Calculated properties

compound & system & method & remark & result \\
\hline
cleavage of the Si(OH)-Si back bond (the Si-Si bond) by aqueous HF2⁻ and NH4⁺ at a corner of a ten-atom Si cluster capped with H, representing a Si(111) face & with 3 extra water molecules treated explicitly, 1 mol L⁻¹ preassembled etchant, via an associative pathway & ωB97M-V/SMD//B3LYP-D4 & this method missed its lab check & gas-phase electronic part of the Gibbs energy barrier at 25 °C 22.2 kJ/mol; continuum solvation part of the Gibbs energy barrier at 25 °C 5.2 kJ/mol; zero-point part of the Gibbs energy barrier at 25 °C -6.3 kJ/mol; thermal enthalpy part of the Gibbs energy barrier at 25 °C -0.4 kJ/mol; entropic (-TΔS) part of the Gibbs energy barrier at 25 °C 54.8 kJ/mol \\
zinc telluride (ZnTe) & B incorporated on the Zn sublattice, N_defect = 1e20 cm^-3, charge state +1, free-carrier scattering omitted & HSE06 (partly with r2SCAN force constants) + T-matrix and Boltzmann transport & the same calculation in r2SCAN missed its lab check on dopants that give free carriers & mean phonon-defect scattering rate from the mass change alone (0.5 THz) 0.017 ns⁻¹; mean phonon-defect scattering rate from the mass change alone (1 THz) 0.37 ns⁻¹; mean phonon-defect scattering rate from the mass change alone (1.5 THz) 4.1 ns⁻¹; mean phonon-defect scattering rate from the mass change alone (2 THz) 20 ns⁻¹ \\
slab model of the antipolar orthorhombic Pbca Hf0.5Zr0.5O2 (011) surface (free-standing, 8 cation layers) & indexed with a = 10.0 Å, b = 5.2 Å, c = 5.1 Å, alternating Hf/Zr layers, coverage of 6 H2O per 73 Å² surface cell on each side & PBEsol on r2SCAN+rVV10 geometries & the same calculation in r2SCAN+rVV10 missed its lab check & surface energy (mean of both faces, relative to the crystal and free H2O at 0 K) -0.23 J/m²; energy change from the bare film (per H2O taken up, negative if favorable) -1.470 eV \\
gaseous InCl3(py) & name: trichloro(pyridine)indium & binary-encounter-Bethe (BEB) theory on G0W0 levels//ωB97X-D3(BJ) & not checked against measurements & electron-impact ionization rate coefficient (Maxwellian electrons, kT = 2 eV) 5.8e-16 m³/s; electron-impact ionization rate coefficient (Maxwellian electrons, kT = 3 eV) 5.2e-15 m³/s; electron-impact ionization rate coefficient (Maxwellian electrons, kT = 5 eV) 3.5e-14 m³/s; electron-impact ionization rate coefficient (Maxwellian electrons, kT = 10 eV) 1.9e-13 m³/s \\
a-InGaO (In:Ga = 1:2) & Ga atom (neighbours O at 1.80, 1.83 and 1.85 Å; H at 1.70 Å; nearest metal Ga at 3.03 Å; 1.7 Å from the defect) at an O vacancy holding one H (charge +1; as H on metal; the missing O was bonded to 1 In and 3 Ga; nearest metals Ga at 1.9 Å, Ga at 1.9 Å, Ga at 2.4 Å, In at 2.7 Å and Ga at 3.2 Å) & r2SCAN & not checked against measurements; a learned potential made the glass; without the cell's charged background, about 0.2 eV higher per unit of positive charge; with the core hole its sign may differ & initial-state Ga 1s binding-energy shift (relative to its element's mean in the defect-free film) 0.15 eV; initial-state Ga 1s binding-energy shift (relative to the same atom without the defect) 0.36 eV \\
clean In0.5Ga0.5As(110) surface & etch step *In + *AsH2 + HF(g) → *In-F + AsH3(g) (HF turning AsH2 into AsH3, with its F going to In; once the site has reacted with 2 HF), computational cell spanning 1.46 nm² in the surface plane & r2SCAN+rVV10 & not checked against measurements; a higher saddle may lie on the way; the alloy is an ordered stand-in; the barrier may be largely the molecule's release from another site; the saddle covers only a later part of the step & activation barrier (from the adsorbed state) 0.40 eV; transition-state energy (relative to the separated reactants) -0.22 eV; overall barrier (largest rise from any state to a later one, desorption included) 0.99 eV \\
Ti5Si3 thermal ALD with alternating Ti(CH3)Cl3 and SiH2I2 pulses, Ti(CH3)Cl3 first, on Ti5Si3(0001) with mixed Si–Ti termination & doses: 10 Pa for 2 s then 100 Pa for 10 s, with 5 s purges & a mean-field microkinetic model on RPBE//rev-vdW-DF2 (worse than guessing on published processes) & this model missed its lab check; growth from the precursor alone may be false; the model has no sink for the precursor's carbon, so any that stays limits growth; saturation is unsure, as dense layers rebuild the surface; no growth of Ti5Si3, with solid SiC favoured; that may be false, as this functional puts deposition too far uphill & net Si growth per cycle (400 °C) 0.00 atoms/nm²; net Ti growth per cycle (400 °C) 0.00 atoms/nm² \\
amorphous oxide with a metal composition of In:Ga:Zn = 2:1:3 & 15 O atoms (those within 4 Å of the defect) at an O vacancy holding one H (charge -1; as H on metal; the missing O was bonded to 2 In, 1 Ga and 1 Zn; nearest metals In at 1.8 Å, In at 2.2 Å, Ga at 2.4 Å, Zn at 2.8 Å and Zn at 3.4 Å) & r2SCAN & not checked against measurements; a learned potential made the glass; it may ionize in a larger cell; metals trap two of the electrons, and in HSE06 such forms are almost never as stable as charge +1; includes a lasting rearrangement of the glass; without the cell's charged background, about 0.2 eV higher per unit of positive charge & mean initial-state O 1s binding-energy shift (relative to the same atoms without the defect) -0.03 eV \\
cubic zinc sulfide & Co interstitial, best-case growth conditions for incorporation, μ_Co = 0 eV with the elemental standard state as zero & r2SCAN with HSE06 band edges & a lower state may be missing; not checked against measurements & formation energy with Fermi level at valence band top (charge +2) -0.50 eV; formation energy with Fermi level at valence band top (charge +1) 0.33 eV; formation energy with Fermi level at valence band top (charge 0) 3.15 eV; formation energy with Fermi level at valence band top (charge -1) 6.51 eV; formation energy with Fermi level in mid gap 2.02 eV \\
a-GaZnO (Ga:Zn = 1:2) & O atom (neighbours Zn at 1.91 Å (which has 4 O), Zn at 1.93 Å (4 O), Zn at 2.02 Å (4 O), Zn at 2.03 Å (4 O)), no defects, quench #7, broadening = 1 eV, energy calibrated to expt. ZnO peak & LAK with a full core hole on r2SCAN geometries & such values missed their lab check; a learned potential made the glass & onset of the O K-edge absorption (where the cross-section reaches 0.25 Mb) 532.27 eV; centroid of the O K-edge absorption (over 528 to 548 eV) 538.62 eV; peak energy of the O K-edge absorption (1st of 2 peaks) 536.2 eV; peak energy of the O K-edge absorption (2nd of 2 peaks) 544.8 eV \\
bare Ta(110) & ordered monolayer of the carboxylic acid C13H10O2 (R-COOH → RCOO* + ½ H2, R = biphenyl-4-yl), 5.21 molecules per nm², 2 per cell & r2SCAN+rVV10 on rev-vdW-DF2 geometries & this kind of calculation missed its lab check; such changes were mostly too negative; a carboxylate has bent over, and binds through its carbon too & change in work function on coating -1.67 eV \\
amorphous Ga-Zn oxide (Ga:Zn = 2:1) & Ga atom (bonded to 4 O at 1.84 to 1.89 Å) (the lower in coupling of 2 such), defect-free, quenched sample 5 & r2SCAN & such values missed their lab check; a learned potential made the glass & quadrupole coupling C_Q of ⁷¹Ga -16.5 MHz; field-gradient asymmetry η 0.88 \\